Computed values

According to DFT (LDA), Sr2Ge3Se8 [C2/m] (pressurized to 2 GPa) has a near-Fermi-level density of states (DOS, window half-width ≈ 0.4 eV) of 0.333 states/eV per atom.
According to rVV10, carbon ditelluride (CTe2) [P42/mnm] (remark: doubtful) has a hole eff. mass (directional harmonic avg.) of 0.883 m₀.
According to DFT (LDA), NaCu3ZrSe2S2 [Cmm2] has a calculated direct gap Eg,dir of 1.560 eV.
According to DFT-r2SCAN, Sr2In6Cd [P-3m1] has a ρ_calc of 6.441 g/cm^3, an average nearest-neighbor distance of 3.111 Å, a cell length a of 6.598 Å, a lattice constant c of 6.678 Å and a mean bond length between the Cd site and its 6 nearest neighbours of 2.986 Å.
According to MS-PBEl, cobalt mononitride (CoN) [P63mc] has a V/N of 9.5 A^3/atom.
At the DFT-HSE06 level, CsRbNiBr5 [Imm2] shows a net spin moment of 0.12 Bohr magnetons per atom.
According to r2SCAN+D3(BJ), C4H10N2O4 [P212121] (pressurized to 8 GPa) has a distance from carbon to the furthest atom in its first coordination sphere of 1.312 Å and a relative volume change of -16.62 %.
At the DFT-r2SCAN level, Ni12AlP3 [P4/mmm] ((100) in-plane biaxial strain of -0.8%) shows a V/N of 10.4 A^3/atom.
According to DFT-HSE06, zinc tungsten oxide (ZnWO4) [P2/c] ((010) in-plane biaxial strain of -1%) has a calculated direct gap Eg,dir of 4.467 eV, an energy difference ΔE with respect to the unstrained lattice of 2.038 meV per atom and a mean in-plane stress σ∥ (positive = tensile) of -2.716 GPa.
At the SCAN+rVV10 level, RbMnTe2 [I-4m2] shows a near-Fermi-level density of states (DOS, window half-width ≈ 0.2 eV) of 0.379 states/eV per atom, an average electron speed at the Fermi level of 4.150 10⁵ m/s, a DOS spin polarization near EF of 100 % and a maximum local spin moment of 4.158 Bohr magnetons.
At the DFT-PBEsol level, NbCu7 [Fm-3m] (+1.6% equibiaxial strain in (001), other strain components zero) shows a DOS spin polarization near EF of 29.92 %.
According to HSE06+D3(BJ), montroydite (HgO) [Pnma] (-2.4% uniaxial strain along [010]) has a calculated direct gap Eg,dir of 2.575 eV and a 50th-percentile optical transition energy of 6.810 eV.
At the BEEF-vdW level, Nb5Ru [P4/mmm] shows a near-Fermi-level density of states (DOS, window half-width ≈ 0.2 eV) of 0.772 states/eV per atom.
At the DFT-HSE06 level, NTe [Cmcm] (started as P21/c) shows a near-Fermi-level density of states (DOS, window half-width ≈ 0.4 eV) of 0.167 states/eV per atom.
According to MACE-MPA-0 (machine-learned potential), Hf2Al2C3 [C2/m] has a V/N of 12.7 A^3/atom.
At the RPA@r2SCAN level, GaAlBP3 [Cm] shows a ΔEf of -0.47 eV/atom.
At the DFT-r2SCAN level, CaIrNi [Imma] shows a cell length a of 5.147 Å, a b-axis lattice constant of 5.194 Å, a lattice constant c of 7.379 Å, a ρ_calc of 9.798 g/cm^3 and an average nearest-neighbor distance of 2.733 Å.
According to DFT-r2SCAN, YTeF [P63/mmc] has an average electron effective mass of 0.45 m₀.
According to r2SCAN+D3(BJ), Hf4ZrS8Te2 [C2/m] (pressurized to 1.5 GPa) has a V/N of 23.4 A^3/atom.
According to DFT-r2SCAN, Sr2Mo3O8 [C2/m] (in the unit cell of Sr2Ti3O8) (remark: doubtful: a control may not isolate what it is meant to, or may not be quite as described) has a near-Fermi-level density of states (DOS, window half-width ≈ 0.4 eV) of 0.565 states/eV per atom.
According to SCAN, HfSnSe2Te2 [Pm] has a near-Fermi-level density of states (DOS, window half-width ≈ 0.4 eV) of 0.275 states/eV per atom.
At the HISS level, Mn2NiSn [P4/mmm] (remark: doubtful: it relaxed to a cell whose proportions differ from the given one's by over 8%) shows a calculated electronic band gap of 0.00 eV.
According to PET-OMat-S (machine-learned potential), LuPd5Ge2 [Immm] has a V/N of 17.2 A^3/atom.
According to vdW-DF3-opt1, CaLaCu2Pb2 [P-3m1] has a near-Fermi-level density of states (DOS, window half-width ≈ 0.2 eV) of 0.450 states/eV per atom.